Formula & Symmetry & Case & Functional & Remark & Electron affinity [eV] \\
\hline
TeO$_{2}$ (tellurium dioxide) & Ima2, orthorhombic & (1 0 0) slab, film thickness 10.4 Å & HISS & doubtful: the cells may differ in a second way, such as a distortion that only some of them made, so their differences needn't come from the stated change & 3.76 \\
Ruddlesden-Popper strontium orthotitanate & I4/mmm, tetragonal & (0 0 1) slab, film thickness 18.8 Å & TPSS & - & 1.87 \\
In$_{2}$Cd$_{2}$O$_{5}$ & R3m, rhombohedral & (11$\bar{2}$0) slab, film thickness 5.3 Å & r2SCAN+D3(BJ) & - & 4.59 \\
CaS$_{2}$O$_{6}$ & R3, rhombohedral & sheet, 2L & r2SCAN & - & 2.10 \\
PbMgF$_{6}$ & R$\bar{3}$, rhombohedral & (11$\bar{2}$0) slab, film thickness 10.6 Å & r2SCAN+SOC & - & 6.39 \\
AgTl3Te2 & P21/c & (010) surface, 11.1 Å film & HSE06 & doubtful: differences from other cells or methods may come from unequal k-meshes, smearings or other settings & 3.57 \\
HfZrO$_{4}$ (HZO) & Pc, monoclinic & (0 1 0) slab, film thickness 15.1 Å & PBE0@PBE & - & 2.56 \\
Ca2MnBr6 & - & sheet & LDA & - & 4.72 \\